When monoclinic Nb2Te2Se (No. 12) is calculated with r²SCAN, the theoretical electronic band gap is 0.00 eV. We ran r²SCAN on a (110)-oriented surface of cubic tin diselenide (SnSe2) (No. 227) and found that its γ_surf is 0.33 J/m². When rhombohedral Mg4ZnSe5 (No. 160) is calculated with G0W0 with spin-orbit coupling, the theoretical electronic band gap is 3.47 eV. When hexagonal MgRhP (No. 189) is calculated with r²SCAN, the magnetization M is 0.00 Bohr magnetons per atom. When InZr2Se4 (P2/m) is calculated with r2SCAN+rVV10, the theoretical electronic band gap is 0.00 eV. When orthorhombic BiCuS (No. 62) is calculated with r2SCAN+rVV10, the shear modulus μ is 13 GPa and the modulus of elasticity is 35 GPa. When rhombohedral sodium hexabromorhenate (Na2ReBr6) (No. 148) is calculated with HSE06 (remark: without spin-orbit coupling), the minimum direct CB1–CB2 splitting near the CBM (HSE06, up to 5 eV) is 0.02 eV and the in-plane averaged m_e* (HSE06) is 4.57 mₑ. We ran r2SCAN+rVV10 on orthorhombic CdZnS2 (No. 31) and found that its shear modulus μ is 24 GPa and its modulus of elasticity is 64 GPa.